Task: estimate the HSEsol result for neutral interstitial Mo in NbMo3S7Se [Pm] (24 atoms per supercell) (remark: doubtful: the cells may differ in a second way, such as a distortion that only some of them made, so their differences needn't come from the stated change).
Answer: D(E) averaged from about 0.4 eV below to about 0.4 eV above EF 0.079 states/eV per atom

Task: estimate the r²SCAN result for a (11-20) slab of Sr6Rh2Ag [P-31m] (14.7-Å-thick slab).
Answer: mean distance to the closest neighbouring atom 2.910 Å, z_max − z_min of the slab's atomic positions 13.34 Å and shortest interatomic distance 2.729 Å

Task: estimate the WC result for a (100) slab of Sb2OS2 (antimony oxysulfide) [Cmc2_1] (3.9-Å-thick slab) (remark: doubtful: the cells may differ in a second way, such as a distortion that only some of them made, so their differences needn't come from the stated change).
Answer: electron affinity χ 3.67 eV

Task: estimate the r²SCAN+rVV10 result for V5Mo4Rh [P4/mmm].
Answer: ΔHf -0.18 eV/atom

Q: What does BEEF-vdW give for Nb3Se4 [P6_3/m]?
A: The D(E) averaged from about 0.4 eV below to about 0.4 eV above EF is 0.470 states/eV per atom.

Q: What does PBEsol give for Zr4CrZn3 [P4/mmm]?
A: The V/N is 17.5 Å³ per atom.

Q: What does PBEsol give for Mo4IrPt2Ni [Amm2]?
A: The D(E) averaged from about 0.4 eV below to about 0.4 eV above EF is 0.893 states/eV per atom.

Q: What does HSE06 give for an I-on-S substitution in galena (lead sulfide) (1/16 substitution)?
A: The theoretical max. energy gap near EF is 0.821 eV and the theoretical highest occupied to lowest unoccupied eigenvalue gap is 0.000 eV.
In the lab, undoped PbS (Fm-3m) shows a band gap of 0.41 eV (direct).

Task: estimate the r²SCAN result for a (11-20) slab of Zr2S3 [R-3] (12.3-Å-thick slab).
Answer: D(E) averaged from about 0.2 eV below to about 0.2 eV above EF 0.364 states/eV per atom

Q: What does HSE06 give for Ga3AlN3As [Pm] (remark: doubtful: it includes the strain energy of another functional's geometry)?
A: The ΔHf is -0.45 eV/atom.

Task: estimate the r²SCAN result for a (100) slab of Sc2CoSi2 [P4/mbm] (6.1-Å-thick slab).
Answer: D(E) averaged from about 0.2 eV below to about 0.2 eV above EF 0.921 states/eV per atom

Task: estimate the r²SCAN result for the (110) surface of NbWO4 [I41md] (9.8 Å film).
Answer: mean distance to the closest neighbouring atom 1.944 Å, z_max − z_min of the slab's atomic positions 10.05 Å and shortest interatomic distance 1.874 Å